formula & space group & case & theory & remark & spin polarization near EF [%] \\
\hline
orthorhombic VTe5 & Cmcm, #63 & 2D sheet, 1 layer & r²SCAN+D3(BJ) & doubtful & 52.04 \\